Relaxed structures from a DFT study of interstitial Cu at the threading mixed (a+c) dislocation in ZnO (P63mc)

They can include metastable forms and reference structures, such as a clean host or a free molecule. Learned potentials proposed many of the starting structures, and made any amorphous part.

The defect in the dipole's cell (CuO336Zn336, net moment 1 μB), relaxed in r2SCAN:
673
Lattice="19.4025 -19.5811 2.2742 19.1206 19.5811 -3.3933 0 0 10.4225" pbc="T T T"
O 17.13 12.1 -1.95
O 23.573 12.127 -1.961
O 21.91 9.303 -1.941
O 20.37 12.105 -1.883
Zn 28.367 7.488 -1.759
O 22.18 14.925 -1.768
O 18.965 14.913 -1.732
O 15.73 14.954 -1.741
Zn 13.827 10.266 -1.639
Zn 26.741 10.251 -1.597
Zn 15.418 7.35 -1.501
O 17.699 17.728 -1.497
O 20.911 17.721 -1.538
Zn 26.894 4.74 -1.37
Zn 25.165 7.485 -1.418
Zn 17.037 10.201 -1.386
Zn 23.529 10.26 -1.366
Zn 25.201 13.06 -1.377
Zn 18.701 7.416 -1.296
Zn 21.959 7.457 -1.271
Zn 20.294 10.226 -1.296
Zn 15.487 13.032 -1.349
Zn 23.74 4.684 -1.157
Zn 18.741 13.011 -1.234
Zn 21.984 13.04 -1.239
Zn 20.517 4.668 -1.111
Zn 20.581 15.831 -1.053
Zn 28.901 2.087 -1.045
Zn 17.356 15.832 -1.027
Zn 35.801 0.981 -0.884
Zn 32.541 1.313 -0.907
Zn 22.553 1.904 -0.865
Zn 25.75 1.916 -0.946
Zn 30.698 -0.569 -0.782
Zn 19.351 1.909 -0.839
Zn 19.322 18.632 -0.812
Zn 24.515 -0.888 -0.583
Zn 27.706 -0.854 -0.631
O 32.915 4.784 -0.648
O 11.662 1.899 -0.53
O 8.47 1.951 -0.503
Zn 34.603 3.78 -0.398
O 7.231 4.708 -0.281
Zn 13.015 0.567 -0.219
Zn 29.97 -3.623 -0.126
O 10.561 4.632 -0.123
O 9.029 7.466 -0.096
O 31.829 -4.462 -0.017
Zn 6.871 0.94 0.034
Zn 10.043 0.885 0.009
O 29.873 4.785 0.026
O 10.689 10.285 0.025
Zn 17.02 -3.741 0.139
Zn 3.68 0.927 0.07
O 12.312 7.388 0.168
O 28.269 7.543 0.206
Zn 5.599 3.741 0.263
Zn 8.845 3.723 0.315
Zn 31.577 4.02 0.444
O 13.961 4.415 0.353
Zn 7.363 6.543 0.433
O 13.876 10.299 0.357
O 26.669 10.302 0.371
Zn 31.643 -6.395 0.457
Zn 12.133 3.581 0.518
O 15.477 7.368 0.496
O 25.123 7.496 0.548
O 12.347 -4.73 0.646
O 26.856 4.722 0.595
Zn 10.598 6.475 0.602
Zn 29.941 6.643 0.63
O 17.065 10.242 0.602
O 23.491 10.292 0.607
O 15.514 13.113 0.639
O 25.134 13.121 0.596
Zn 15.577 -6.576 0.687
O 18.722 7.416 0.688
O 21.951 7.456 0.704
O 20.289 10.251 0.682
O 18.736 13.058 0.749
O 21.947 13.088 0.737
O 10.748 -7.493 0.814
O 17.247 4.561 0.774
O 23.738 4.66 0.816
Zn 12.227 9.281 0.794
Zn 28.34 9.391 0.829
O 33.886 -1.707 0.872
O 28.971 1.986 0.928
O 20.528 4.634 0.872
Zn 13.828 6.334 0.941
O 17.289 15.885 0.95
O 20.524 15.889 0.926
Zn 14.007 -9.353 0.952
Zn 14.048 -3.923 1.048
Zn 33.444 -3.65 0.973
O 25.773 1.873 1.033
Zn 13.8 12.19 0.99
O 35.788 1.009 1.096
O 32.588 1.344 1.065
O 19.364 1.843 1.145
O 22.569 1.859 1.117
Zn 26.779 6.608 1.088
Zn 15.408 9.267 1.094
Zn 25.132 9.358 1.145
O 7.603 -7.47 1.206
Zn 12.427 -6.591 1.231
O 9.31 -4.691 1.227
O 30.639 -0.559 1.17
O 16.159 1.731 1.174
Zn 28.495 3.857 1.16
O 19.258 18.691 1.165
O 27.665 -0.897 1.331
Zn 17.08 6.479 1.262
Zn 23.584 6.548 1.323
Zn 18.666 9.302 1.278
Zn 21.92 9.331 1.294
Zn 17.086 12.105 1.28
Zn 20.355 12.105 1.349
Zn 23.581 12.134 1.28
Zn 10.823 -9.344 1.415
O 24.513 -0.941 1.395
Zn 15.579 3.635 1.353
Zn 20.35 6.531 1.379
Zn 15.56 14.963 1.368
O 6.227 -4.637 1.5
O 11.335 -1.947 1.522
O 14.919 -1.368 1.547
O 18.106 -1.008 1.54
O 21.315 -0.949 1.455
Zn 35.56 -0.906 1.549
Zn 18.896 3.736 1.545
Zn 25.365 3.756 1.453
Zn 18.914 14.884 1.481
Zn 22.153 14.909 1.464
Zn 22.157 3.745 1.561
O 34.531 3.883 1.556
Zn 9.261 -6.575 1.721
O 23.307 -3.741 1.717
O 26.536 -3.736 1.676
O 8.184 -1.821 1.676
Zn 32.492 -0.632 1.674
O 12.967 0.594 1.734
Zn 27.438 1.023 1.72
Zn 17.663 17.677 1.728
Zn 20.876 17.687 1.686
Zn 10.957 -3.836 1.776
O 20.107 -3.75 1.831
O 4.991 -1.83 1.789
Zn 24.198 0.964 1.808
Zn 30.699 1.512 1.778
O 25.136 -6.541 1.944
O 29.86 -3.657 1.902
Zn 17.815 0.916 1.912
Zn 20.984 0.957 1.866
Zn 34.237 1.968 1.86
O 23.37 -14.876 1.976
O 21.892 -6.543 1.999
O 28.409 -6.534 2.026
Zn 29.346 -1.715 1.998
O 6.894 0.988 2.013
O 10.058 0.959 1.98
O 20.158 -14.872 2.067
O 21.905 -12.106 2.119
O 25.148 -12.097 2.076
O 23.564 -9.323 2.076
O 26.824 -9.313 2.103
O 16.953 -3.874 2.098
Zn 7.846 -3.71 2.113
Zn 22.935 -1.843 2.149
Zn 26.131 -1.835 2.101
Zn 14.851 0.64 2.1
O 3.693 0.966 2.05
O 20.336 -9.337 2.204
O 18.685 -6.588 2.215
Zn 19.748 -1.85 2.245
O 5.617 3.782 2.246
O 16.99 -14.819 2.283
O 18.694 -12.085 2.305
Zn 4.668 -3.716 2.272
Zn 13.051 -1.449 2.339
O 31.383 3.691 2.282
O 8.887 3.786 2.305
Zn 19.884 -18.672 2.409
O 31.675 -6.414 2.443
Zn 24.935 -4.631 2.411
Zn 28.17 -4.604 2.383
Zn 16.579 -1.965 2.363
Zn 9.841 -0.964 2.358
O 7.379 6.57 2.414
O 17.112 -9.325 2.492
Zn 21.738 -4.643 2.484
Zn 3.401 -0.928 2.528
Zn 6.612 -0.913 2.457
O 12.217 3.683 2.521
Zn 21.784 -15.864 2.58
O 15.488 -12.069 2.646
Zn 23.528 -7.437 2.639
Zn 33.059 4.649 2.615
O 10.643 6.506 2.59
O 29.859 6.541 2.595
Zn 18.606 -15.864 2.718
Zn 23.539 -13.048 2.686
Zn 25.193 -10.232 2.713
Zn 26.761 -7.415 2.663
O 15.486 -6.539 2.651
Zn 18.617 -4.69 2.691
Zn 11.74 1.75 2.69
Zn 5.302 1.889 2.734
Zn 8.506 1.882 2.731
Zn 20.332 -13.057 2.798
Zn 21.98 -10.255 2.768
Zn 28.426 -10.236 2.81
Zn 20.344 -7.465 2.78
Zn 2.1 1.863 2.782
O 12.278 9.283 2.792
O 28.267 9.326 2.794
O 13.92 -9.301 2.917
Zn 30.001 -7.387 2.87
Zn 31.507 -4.459 2.905
O 13.844 -3.653 2.9
Zn 7.244 4.674 2.948
O 13.886 6.332 2.944
Zn 18.781 -10.246 2.972
O 33.359 -3.626 3.01
O 13.85 12.216 3.004
Zn 17.157 -13.026 3.055
O 12.315 -12.042 3.124
Zn 17.162 -7.462 3.09
O 28.366 3.718 3.127
Zn 10.542 4.586 3.09
O 26.704 6.532 3.056
Zn 8.998 7.451 3.13
O 15.447 9.259 3.089
O 25.089 9.321 3.113
O 12.335 -6.498 3.199
Zn 15.5 -4.652 3.197
Zn 15.595 -10.236 3.328
Zn 30.052 4.712 3.279
O 17.112 6.443 3.251
O 23.54 6.498 3.297
O 18.679 9.29 3.262
O 21.905 9.307 3.269
Zn 10.617 10.27 3.259
O 17.102 12.125 3.272
O 20.363 12.108 3.329
O 23.57 12.129 3.251
O 10.736 -9.274 3.381
O 15.645 3.557 3.36
O 25.282 3.684 3.425
O 20.342 6.491 3.359
Zn 12.245 7.376 3.378
O 22.182 14.926 3.439
O 15.702 15.034 3.394
Zn 13.997 -12.976 3.496
O 35.463 -0.876 3.515
O 18.9 3.671 3.534
O 22.116 3.679 3.541
Zn 13.844 4.412 3.534
Zn 28.367 7.491 3.452
O 18.976 14.908 3.463
Zn 14.007 -7.46 3.563
O 32.421 -0.641 3.634
Zn 13.814 10.289 3.558
Zn 26.74 10.252 3.614
O 9.17 -6.497 3.688
O 10.81 -3.697 3.738
O 27.326 0.967 3.705
O 30.619 1.34 3.746
Zn 15.413 7.362 3.707
O 17.718 17.745 3.71
O 20.916 17.725 3.666
Zn 12.413 -10.206 3.783
O 20.927 0.881 3.845
O 24.116 0.889 3.79
O 34.223 2.076 3.834
Zn 26.889 4.749 3.841
Zn 25.162 7.489 3.792
Zn 17.025 10.218 3.819
Zn 23.526 10.262 3.844
Zn 15.461 13.103 3.819
Zn 25.199 13.061 3.833
Zn 12.518 -4.666 3.897
O 17.767 0.844 3.887
Zn 18.695 7.425 3.913
Zn 21.954 7.462 3.94
Zn 20.289 10.229 3.912
Zn 33.808 -1.91 4.012
O 29.18 -1.734 3.972
Zn 17.208 4.614 3.984
Zn 18.734 13.014 3.977
Zn 21.98 13.042 3.969
Zn 10.848 -7.443 4.062
O 7.748 -3.626 4.083
O 22.855 -1.913 4.127
O 26.038 -1.906 4.082
O 14.768 0.586 4.06
Zn 20.51 4.674 4.1
Zn 23.729 4.694 4.054
Zn 17.383 15.841 4.137
Zn 20.586 15.835 4.15
O 4.596 -3.65 4.247
O 19.678 -1.927 4.221
Zn 28.887 2.096 4.154
O 16.57 -2.096 4.338
O 12.956 -1.309 4.3
O 9.742 -0.87 4.343
Zn 35.751 0.908 4.301
Zn 32.54 1.258 4.3
Zn 22.533 1.914 4.347
Zn 25.718 1.946 4.262
O 19.883 -18.631 4.39
O 24.804 -4.698 4.386
O 27.926 -4.714 4.357
O 6.531 -0.837 4.436
Zn 16.142 1.867 4.386
Zn 19.34 1.915 4.372
Zn 19.338 18.64 4.405
Zn 7.644 -7.452 4.453
Zn 9.342 -4.716 4.477
O 21.631 -4.702 4.455
O 3.333 -0.865 4.505
Zn 30.616 -0.545 4.452
O 21.783 -15.827 4.558
O 23.474 -7.467 4.614
O 26.735 -7.452 4.645
Zn 24.454 -0.872 4.626
Zn 27.569 -0.772 4.584
O 32.918 4.772 4.565
O 18.579 -15.824 4.691
O 23.532 -13.023 4.663
O 21.941 -10.253 4.74
O 25.182 -10.232 4.692
O 20.265 -7.491 4.748
O 18.496 -4.76 4.656
Zn 6.218 -4.654 4.741
Zn 21.281 -0.876 4.687
O 5.252 1.945 4.711
O 11.657 1.9 4.681
O 8.464 1.951 4.708
O 20.3 -13.034 4.77
O 28.441 -10.247 4.798
O 31.026 -4.655 4.794
Zn 29.36 -3.494 4.765
Zn 11.252 -2.069 4.765
Zn 14.882 -1.293 4.779
Zn 18.082 -0.898 4.765
O 2.041 1.916 4.758
Zn 34.598 3.747 4.811
O 18.717 -10.249 4.94
O 29.995 -7.452 4.868
Zn 8.143 -1.87 4.908
O 7.228 4.71 4.933
O 17.098 -12.998 5.019
Zn 23.235 -3.674 4.955
Zn 26.376 -3.664 4.952
Zn 4.958 -1.864 5.019
Zn 13.009 0.569 4.993
O 17.057 -7.509 5.056
O 15.328 -4.768 5.149
Zn 20.087 -3.67 5.067
O 10.559 4.634 5.088
O 9.032 7.477 5.121
Zn 18.314 -17.72 5.161
Zn 23.405 -14.91 5.213
Zn 21.889 -6.492 5.235
Zn 25.097 -6.491 5.168
Zn 6.865 0.94 5.245
Zn 10.038 0.885 5.22
O 29.884 4.782 5.241
Zn 20.213 -14.92 5.311
Zn 25.152 -12.102 5.31
O 15.505 -10.268 5.293
Zn 23.567 -9.302 5.313
Zn 26.798 -9.297 5.334
Zn 28.331 -6.439 5.262
Zn 3.669 0.925 5.28
O 10.692 10.321 5.254
Zn 21.938 -12.116 5.36
Zn 20.371 -9.318 5.447
Zn 17.008 -3.738 5.352
O 12.311 7.395 5.38
O 28.273 7.54 5.417
Zn 17.08 -14.885 5.532
O 13.893 -13.041 5.458
O 13.892 -7.516 5.526
Zn 18.719 -6.535 5.46
Zn 5.596 3.741 5.475
Zn 8.844 3.723 5.527
Zn 18.76 -12.107 5.552
Zn 31.533 -6.435 5.606
O 13.958 4.416 5.564
Zn 7.365 6.546 5.646
O 13.886 10.298 5.554
O 26.671 10.299 5.582
O 12.32 -10.263 5.747
Zn 17.179 -9.34 5.737
Zn 12.13 3.581 5.729
Zn 31.582 3.996 5.652
O 15.476 7.365 5.705
O 26.857 4.721 5.807
Zn 10.599 6.477 5.814
Zn 29.947 6.64 5.841
O 25.124 7.493 5.76
O 17.069 10.226 5.808
O 23.494 10.287 5.817
O 15.558 13.126 5.82
O 25.14 13.118 5.806
Zn 15.577 -12.126 5.893
Zn 15.573 -6.574 5.898
O 12.346 -4.727 5.858
O 18.722 7.409 5.898
O 21.951 7.453 5.915
O 20.293 10.243 5.892
O 21.957 13.083 5.946
O 10.747 -7.491 6.025
O 33.94 -1.67 6.018
O 17.245 4.558 5.985
O 23.734 4.661 6.028
Zn 12.23 9.29 6.002
Zn 28.343 9.388 6.04
O 18.756 13.054 5.962
O 28.97 1.986 6.13
O 20.526 4.631 6.083
O 17.447 15.9 6.122
O 20.585 15.894 6.129
Zn 14.007 -9.352 6.164
O 25.757 1.886 6.244
Zn 13.825 6.334 6.152
Zn 13.85 12.166 6.197
Zn 14.044 -3.916 6.263
O 35.791 1.05 6.282
O 32.588 1.354 6.268
O 22.561 1.859 6.329
Zn 26.782 6.607 6.299
Zn 15.411 9.258 6.307
Zn 12.422 -12.106 6.37
O 7.601 -7.468 6.417
Zn 12.425 -6.589 6.442
O 9.309 -4.69 6.438
O 30.632 -0.557 6.401
O 16.157 1.73 6.386
O 19.36 1.841 6.356
Zn 28.499 3.86 6.364
Zn 25.136 9.356 6.356
O 19.309 18.704 6.38
Zn 31.323 -3.82 6.525
O 27.604 -0.835 6.548
Zn 17.079 6.476 6.473
Zn 23.584 6.549 6.537
Zn 18.672 9.292 6.49
Zn 21.924 9.326 6.507
Zn 17.112 12.078 6.481
Zn 23.59 12.128 6.49
Zn 10.823 -9.343 6.626
Zn 33.732 -3.517 6.614
O 24.487 -0.937 6.603
Zn 15.577 3.635 6.566
Zn 20.35 6.528 6.591
Zn 20.371 12.092 6.56
O 6.227 -4.636 6.71
O 11.333 -1.946 6.733
O 21.303 -0.95 6.668
Zn 35.593 -0.855 6.732
Zn 25.36 3.767 6.672
Zn 15.89 14.868 6.714
Zn 19.015 14.868 6.706
Zn 22.192 14.899 6.678
O 29.471 -3.453 6.758
O 14.914 -1.372 6.757
O 18.098 -1.01 6.752
Zn 32.51 -0.629 6.84
Zn 18.894 3.735 6.758
Zn 22.155 3.745 6.774
O 34.53 3.888 6.766
Zn 9.26 -6.574 6.932
O 23.281 -3.741 6.935
O 26.487 -3.732 6.932
O 8.183 -1.82 6.887
O 12.966 0.595 6.947
Zn 17.722 17.684 6.941
Zn 20.911 17.686 6.904
Zn 10.955 -3.834 6.987
O 20.095 -3.751 7.044
O 4.993 -1.828 6.997
Zn 24.19 0.968 7.024
Zn 27.422 1.075 6.958
Zn 30.703 1.523 6.991
O 18.242 -17.668 7.133
Zn 17.812 0.915 7.125
Zn 20.979 0.956 7.081
Zn 34.235 1.972 7.08
O 23.364 -14.879 7.189
O 21.885 -6.547 7.212
O 25.123 -6.541 7.152
O 6.894 0.991 7.223
O 10.057 0.962 7.191
O 20.144 -14.887 7.281
O 21.9 -12.114 7.332
O 25.148 -12.096 7.29
O 23.562 -9.33 7.29
O 26.829 -9.305 7.319
O 28.41 -6.463 7.263
O 16.947 -3.876 7.31
Zn 7.845 -3.708 7.323
Zn 26.103 -1.823 7.321
Zn 29.265 -1.591 7.29
Zn 14.85 0.639 7.31
O 3.695 0.97 7.26
O 20.334 -9.344 7.416
O 18.681 -6.591 7.427
Zn 22.92 -1.842 7.372
O 16.98 -14.834 7.495
O 18.69 -12.094 7.518
Zn 4.668 -3.715 7.48
Zn 19.739 -1.851 7.46
O 31.384 3.685 7.497
O 5.62 3.789 7.457
O 8.887 3.79 7.516
Zn 19.863 -18.684 7.62
Zn 24.898 -4.64 7.637
Zn 16.573 -1.967 7.577
Zn 13.048 -1.447 7.552
Zn 9.839 -0.962 7.569
O 7.387 6.585 7.627
O 17.111 -9.33 7.703
O 31.702 -6.363 7.67
Zn 21.718 -4.649 7.701
Zn 28.162 -4.54 7.707
Zn 3.404 -0.925 7.737
Zn 6.612 -0.911 7.668
O 12.215 3.685 7.732
Zn 21.777 -15.87 7.79
Zn 23.521 -7.444 7.849
Zn 26.765 -7.4 7.849
Zn 33.057 4.653 7.823
O 10.643 6.512 7.801
O 29.859 6.536 7.807
Zn 18.59 -15.893 7.923
Zn 23.538 -13.05 7.898
O 15.488 -12.076 7.858
Zn 25.197 -10.229 7.925
O 15.484 -6.542 7.862
Zn 18.607 -4.694 7.905
Zn 11.738 1.753 7.902
Zn 5.303 1.894 7.944
Zn 8.505 1.886 7.942
Zn 20.326 -13.07 8.008
Zn 21.977 -10.263 7.979
Zn 28.433 -10.223 8.029
Zn 20.339 -7.472 7.99
Zn 2.104 1.869 7.992
O 12.289 9.284 7.997
O 28.268 9.323 8.005
O 13.921 -9.304 8.129
Zn 30.016 -7.336 8.083
O 13.844 -3.655 8.115
Zn 18.778 -10.255 8.184
Zn 7.247 4.685 8.157
O 13.886 6.33 8.155
O 13.914 12.167 8.197
Zn 17.154 -13.041 8.266
O 12.319 -12.045 8.334
Zn 17.159 -7.468 8.301
O 28.365 3.7 8.335
Zn 10.541 4.591 8.301
O 26.706 6.523 8.268
Zn 9.007 7.477 8.338
O 15.461 9.242 8.302
O 25.091 9.318 8.325
O 12.336 -6.501 8.409
Zn 15.496 -4.657 8.409
Zn 15.595 -10.243 8.54
Cu 32.374 -4.675 8.45
Zn 30.047 4.707 8.488
O 17.118 6.436 8.462
O 23.545 6.489 8.51
O 18.69 9.279 8.473
Zn 10.653 10.318 8.456
O 10.739 -9.277 8.592
O 33.855 -3.456 8.592
O 15.646 3.554 8.572
O 25.294 3.663 8.645
O 20.348 6.484 8.57
Zn 12.246 7.38 8.589
Zn 13.997 -12.988 8.705
O 35.596 -0.776 8.704
O 18.906 3.666 8.747
Zn 13.844 4.41 8.746
Zn 14.006 -7.464 8.775
O 32.496 -0.57 8.801
O 22.125 3.671 8.755
O 9.174 -6.499 8.899
O 10.813 -3.697 8.949
O 27.369 0.917 8.944
Zn 12.414 -10.21 8.994
O 24.138 0.875 9.005
O 30.626 1.33 8.957
Zn 12.518 -4.67 9.108
O 17.776 0.841 9.101
O 20.942 0.875 9.06
O 34.24 2.103 9.055
Zn 17.212 4.607 9.196
Zn 10.85 -7.446 9.273
O 7.758 -3.627 9.294
O 22.899 -1.914 9.349
O 26.116 -1.907 9.299
O 29.348 -1.892 9.274
Zn 33.963 -1.663 9.33
O 14.774 0.583 9.269
O 19.699 -1.928 9.436
O 4.62 -3.65 9.455
O 12.962 -1.311 9.514
O 19.887 -18.623 9.599
O 24.928 -4.672 9.616
O 16.58 -2.097 9.551
O 9.749 -0.87 9.554
O 6.542 -0.836 9.647
Zn 16.148 1.863 9.597
Zn 7.649 -7.455 9.664
Zn 9.348 -4.719 9.688
O 21.681 -4.69 9.674
O 28.306 -4.597 9.701
O 3.357 -0.861 9.715
O 21.787 -15.82 9.768
O 23.501 -7.449 9.825
O 26.782 -7.411 9.838
O 18.583 -15.811 9.896
O 23.539 -13.013 9.874
O 25.2 -10.211 9.904
O 18.517 -4.755 9.87
Zn 21.311 -0.885 9.897
O 5.261 1.947 9.921
O 20.306 -13.026 9.98
O 21.951 -10.243 9.951
O 28.466 -10.211 10.015
O 20.278 -7.484 9.958
Zn 6.234 -4.658 9.953
Zn 11.257 -2.07 9.977
Zn 14.889 -1.294 9.992
Zn 18.096 -0.903 9.976
O 2.059 1.924 9.968
O 30.101 -7.374 10.079
Zn 26.567 -3.669 10.119
Zn 8.152 -1.871 10.12
O 17.101 -12.994 10.23
O 18.723 -10.244 10.151
Zn 23.31 -3.682 10.161
Zn 4.975 -1.865 10.232
O 17.064 -7.506 10.267
Zn 20.118 -3.673 10.278
Zn 18.318 -17.707 10.364
Zn 23.409 -14.902 10.423
Zn 21.904 -6.489 10.448
Zn 25.126 -6.483 10.387
O 15.338 -4.768 10.362
Zn 20.216 -14.913 10.519
Zn 25.159 -12.087 10.52
O 15.508 -10.266 10.504
Zn 23.576 -9.291 10.523
Zn 26.813 -9.267 10.543
Zn 28.388 -6.445 10.464
Zn 21.943 -12.108 10.57
Zn 17.081 -14.883 10.74
O 13.892 -13.039 10.668
Zn 20.377 -9.313 10.658
O 13.895 -7.515 10.738
Zn 18.726 -6.535 10.671
Zn 18.763 -12.104 10.761
Zn 17.182 -9.339 10.948
O 12.321 -10.264 10.958
Zn 15.578 -12.125 11.103
Zn 12.42 -12.107 11.582
O 18.283 -17.631 12.339
